Computed values

At the DFT (r2SCAN) level, Ta2MoO8 in Cm shows a volume of 14 Å³ per atom.